First-principles data

alpha-Bi2O3 (P21/c); DFT-r2SCAN; d_min(O–first shell): 2.134 Å; first-shell O bond distance (max.): 2.611 Å